| Formula | Space group | Theory | E<sub>coh</sub> per atom [eV atom⁻¹] |
|---|---|---|---|
| AsBaNa | F-43m, no. 216 | AFQMC | 2.935 |